DFT results

GGA-PBEsol run on orthorhombic Co₂WSiGe in Cmcm, orthorhombic finished: density of states within about 0.4 eV of the Fermi level = 0.782 states/eV per atom, highest zone-centre vibration of the computed cell = 506.5 cm⁻¹, energy of mixing from Co2WSi2 and Co2WGe2 in the I4/mmm structure = 7.514 meV/atom
PET-OMat-S (machine-learned potential) run on hexagonal Rh₃Cu in P-6m2, hexagonal, neutral Rh-on-Cu antisite defect, Cu-rich limit, 36-atom supercell finished: formation energy = -0.12 eV
HSE run on tetragonal CaGa₄ in I4/mmm, tetragonal, Na atom occupying a Ca lattice site, substitution level 1/9 finished: substitution energy = 1.14 eV
TM run on orthorhombic Ti₄N in Cmmm, orthorhombic, neutral Ti vacancy defect (15-fold site), Ti-rich limit, 30-atom supercell (remark: doubtful: it includes the strain energy of another functional's geometry) finished: formation energy = 4.27 eV
r2SCAN+D3(BJ)-ATM run on orthorhombic IrIn₂O₆(001) in Pnnm, orthorhombic, 13.1 Å thick finished: work function = 4.96 eV
r²SCAN run on tetragonal Cu₈In(110) in I4/mmm, tetragonal, 11.0 Å thick finished: mean distance to the nearest neighbour = 2.511 Å, distance between the film's outermost nuclei = 9.239 Å, shortest distance between two atoms = 2.472 Å
r2SCAN+D3(BJ)-ATM run on cubic Rh₂ZnGe(110) in Fm-3m, cubic, 10.6 Å thick finished: work function = 4.88 eV
PET-OMAD-S (machine-learned potential) run on pyrite-type RuO₂, vanadium atom occupying a Ru lattice site, substitution level 1/8 finished: substitution energy = -3.40 eV